Calculated properties

Compound; Space group; Functional; Real relative permittivity (n² − k²) at 633 nm; Imaginary dielectric function ε2(633 nm)
MgPtTe2; Immm; r2SCAN+rVV10; 22; 20
HfIrZn; Cmcm; DFT (r2SCAN); 2.9; 12